Compound & Symmetry & Method & Shear modulus (VRH average) [GPa] & VRH Young's modulus [GPa] & Enthalpy of mixing ΔH$_{mix}$ from the Cmmm end members CsY$_{2}$Br$_{7}$ and CsLu$_{2}$Br$_{7}$ [meV/atom] & Poisson's ratio ν$_{H}$ in the Hill approximation & Polycrystalline P-wave velocity [km s⁻¹] & Polycrystalline shear wave velocity [km s⁻¹] \\
\hline
CsYLuBr$_{7}$ & No. 38 & r²SCAN & 15.05 & 38.64 & 0.953 & 0.284 & 3.345 & 1.838 \\